Calculated properties

[harmonic transition-state theory on r²SCAN+rVV10//rev-vdW-DF2] the reaction Si3H8* → SiH3SiHSiH3* + H* on Si-terminated TaSi2(10-12) precovered with 7.9 Br per nm², 1.53 nm² cell (remark: the same calculation in rev-vdW-DF2 missed its lab check on clean surfaces' barriers; the surface itself rearranges; an adsorbed state may be short-lived; the layer has a lower arrangement that the search missed; the layer rearranges into a higher form than its reference, and a lower one may exist; may include a further rebuilding of the surface; only an estimate, as no saddle converged): log10 of the backward rate constant in s⁻¹ (300 °C, per site at unit coverages) = 2.8
[harmonic transition-state theory on r²SCAN+rVV10//rev-vdW-DF2] decomposition of SiFI3* into SiI3* and F* over Ni/Si-terminated NiSi(010) (lattice constants ordered b < a < c) (remark: the same calculation in rev-vdW-DF2 missed its lab check on barriers; an adsorbate has partly split; it probably has a faster way to split; only an estimate, as no saddle converged; a reactant or product has no intact minimum): log10 of the backward rate constant in s⁻¹ (300 °C, per site at unit coverages) = -0.8
[harmonic transition-state theory on rev-vdW-DF2] N2H4* → NH2NH* + H* on Mo(321) precovered with 10.8 F/nm², 1.11 nm² cell (remark: this method missed its lab check on clean surfaces' barriers): log10 of the backward rate constant in s⁻¹ (300 °C, per site at unit coverages) = 3.3
[harmonic transition-state theory on r²SCAN+rVV10//rev-vdW-DF2] the reaction H2O2* → 2 OH* on Ir(111) precovered with 1.9 hfac per nm², 1.61 nm² cell, hfac: hexafluoroacetylacetonate (remark: the same calculation in rev-vdW-DF2 missed its lab check on clean surfaces' barriers; the layer rearranges into a higher form than its reference, and a lower one may exist; the saddle has no imaginary mode on a rigid slab; the saddle is mainly another motion than the bond's breaking): log10 of the backward rate constant in s⁻¹ (300 °C, per site at unit coverages) = -9.9
[harmonic transition-state theory on r²SCAN+rVV10//rev-vdW-DF2] MoSi2(10-11) surface reaction SiBr2CH3* → SiBrCH3* + Br* (hexagonal crystal structure, Si-terminated slab) (remark: the same calculation in rev-vdW-DF2 missed its lab check on barriers; the surface itself rearranges; no saddle, as the path falls straight to the products): log10 of the backward rate constant in s⁻¹ (300 °C, per site at unit coverages) = 3.3
[harmonic transition-state theory on RPBE//rev-vdW-DF2] reaction NiCp(NO)* → Ni(NO)* + (Cp)* on Al-terminated Ni2Al3(10-11) (remark: a ligand is bound by another atom than usual; it probably has a faster way to split; no saddle, and the path may rise further): log10 of the backward rate constant in s⁻¹ (300 °C, per site at unit coverages) = 7.5
[harmonic transition-state theory on optB88-vdW//rev-vdW-DF2] elementary step Rh(cyclo[CCHCHCHCH])(ads) → Rh(ads) + cyclo[CCHCHCHCH](ads) on the Rh(100) surface (remark: the same calculation in rev-vdW-DF2 missed its lab check on barriers; the saddle has no imaginary mode on a rigid slab): log10 of the backward rate constant in s⁻¹ (300 °C, per site at unit coverages) = 12.0
[harmonic transition-state theory on r²SCAN+rVV10//rev-vdW-DF2] the reaction CH3C(CH3)CH3* → CH3C(CH2)CH3* + H* on Al/Ru-terminated RuAl(110) (remark: the same calculation in rev-vdW-DF2 missed its lab check on barriers; the slab's lower magnetic state isn't used): log10 of the backward rate constant in s⁻¹ (300 °C, per site at unit coverages) = 4.9
[harmonic transition-state theory on rev-vdW-DF2] dissociation of adsorbed Ni(CO)4 into adsorbed Ni(CO)3 and CO on mixed Al/Ni-terminated NiAl(110) precovered with 12.8 aluminum atoms per nm², 0.94 nm² cell (remark: this method missed its lab check on clean surfaces' barriers; the surface itself rearranges; the saddle has no imaginary mode on a rigid slab): log10 of the backward rate constant in s⁻¹ (300 °C, per site at unit coverages) = 4.7
[harmonic transition-state theory on rev-vdW-DF2] the reaction PtF6* + Al* → PtF5* + AlF* on Pt(111) (remark: this method missed its lab check on barriers; no saddle was found on the path): log10 of the backward rate constant in s⁻¹ (300 °C, per site at unit coverages) = -14.7
[harmonic transition-state theory on rev-vdW-DF2] reaction Ru(CH3)Cp(CO)* → Ru(CH3)(Cp)* + CO* on Ru(0001) (remark: this method missed its lab check on barriers; an adsorbate's ring lies on the surface, and has nearly left its metal): log10 of the backward rate constant in s⁻¹ (300 °C, per site at unit coverages) = 6.4
[harmonic transition-state theory on r²SCAN+rVV10//rev-vdW-DF2] the reaction SiBrI* → SiBr* + I* on Sc/Si-terminated ScSi(010) (axes c < a < b) (remark: the same calculation in rev-vdW-DF2 missed its lab check on barriers; an adsorbate has partly split; no saddle was found on the path; further bonds break past the saddle): log10 of the backward rate constant in s⁻¹ (300 °C, per site at unit coverages) = -3.7
[harmonic transition-state theory on RPBE//rev-vdW-DF2] surface reaction Hf(NH3)Br3_ads → HfBr3_ads + NH3_ads at the Hf/N-terminated (100) surface of HfN (remark: a lower minimum than the products' lies just after the saddle): log10 of the backward rate constant in s⁻¹ (300 °C, per site at unit coverages) = 7.0
[harmonic transition-state theory on r²SCAN+rVV10//rev-vdW-DF2] reaction SiH3CH3* → SiH2CH3* + H* on Si-terminated Mo3Si(110) precovered with 7.4 CH3 per nm², 1.35 nm² cell (remark: the same calculation in rev-vdW-DF2 missed its lab check on clean surfaces' barriers; the layer rearranges into a lower form than its reference; the layer has a lower arrangement that the search missed; the layer rearranges into a higher form than its reference, and a lower one may exist): log10 of the backward rate constant in s⁻¹ (300 °C, per site at unit coverages) = 7.1
[harmonic transition-state theory on RPBE//rev-vdW-DF2] elementary step Si2Cl6* → SiCl2SiCl3* + Cl* at the Co/Si-terminated (110) surface of CoSi2 (remark: DFT didn't follow the whole path): log10 of the backward rate constant in s⁻¹ (300 °C, per site at unit coverages) = -0.7, log10 of the reaction probability per collision from the gas (300 °C) = -16.4
[harmonic transition-state theory on optB88-vdW//rev-vdW-DF2] elementary step SiIN(CH3)2* → N(CH3)2* + SiI* over Si/Ti-terminated C54-TiSi2(131) with lattice axes ordered a < b < c (remark: the same calculation in rev-vdW-DF2 missed its lab check on barriers; the barrier may be far too high, as the path may not begin at the reactant's lowest pose): log10 of the backward rate constant in s⁻¹ (300 °C, per site at unit coverages) = -1.1
[harmonic transition-state theory on rev-vdW-DF2] surface dissociation step CH(ad) → C(ad) + H(ad) on Ti5Si3(0001), Si/Ti termination (remark: this method missed its lab check on barriers; the program warned about an electronic state; an adsorbed atom has sunk below the surface): log10 of the backward rate constant in s⁻¹ (300 °C, per site at unit coverages) = -20.8
[harmonic transition-state theory on r²SCAN+rVV10//rev-vdW-DF2] the reaction SiH3CH3* → CH3* + SiH3* on Co/Si-terminated CoSi(100) precovered with 3.2 Me-amd per nm², 1.56 nm² cell, Me-amd: N,N'-dimethylacetamidinate (remark: the same calculation in rev-vdW-DF2 missed its lab check on clean surfaces' barriers; the layer has a lower arrangement that the search missed; the slab's lower magnetic state isn't used): log10 of the backward rate constant in s⁻¹ (300 °C, per site at unit coverages) = 0.3, log10 of the reaction probability per collision from the gas (300 °C, if the layer doesn't block it) = -9.6
[harmonic transition-state theory on optB88-vdW//rev-vdW-DF2] surface dissociation step CN(ad) → C(ad) + N(ad) on CoAl(110), Al/Co termination (remark: the same calculation in rev-vdW-DF2 missed its lab check on barriers): log10 of the backward rate constant in s⁻¹ (300 °C, per site at unit coverages) = -4.2
[harmonic transition-state theory on optB88-vdW//rev-vdW-DF2] reaction NiCl2* → NiCl* + Cl* on Ni-terminated δ-Ni2Si(100) (axes b < a < c) precovered with 3.8 N(CH3)2 per nm², 1.05 nm² cell (remark: the same calculation in rev-vdW-DF2 missed its lab check on clean surfaces' barriers; the layer rearranges into a higher form than its reference, and a lower one may exist; the surface itself rearranges): log10 of the backward rate constant in s⁻¹ (300 °C, per site at unit coverages) = 10.7
[harmonic transition-state theory on RPBE//rev-vdW-DF2] the reaction Co(CH2CHCH2)(CO)3* → Co(CH2CHCH)(CO)3* + H* on Co(0001) (remark: it probably has a faster way to split): log10 of the backward rate constant in s⁻¹ (300 °C, per site at unit coverages) = 5.8, log10 of the reaction probability per collision from the gas (300 °C) = -8.2
[harmonic transition-state theory on RPBE//rev-vdW-DF2] Si2H6* → SiH3SiH2* + H* on Br-precovered, Si-terminated NbSi2(10-12) (6.5 Br/nm²), 1.53 nm² cell (remark: the surface itself rearranges; the layer rearranges into a higher form than its reference, and a lower one may exist; an adsorbed state may be short-lived; the saddle has no imaginary mode on a rigid slab; DFT didn't follow the whole path): log10 of the backward rate constant in s⁻¹ (300 °C, per site at unit coverages) = 5.6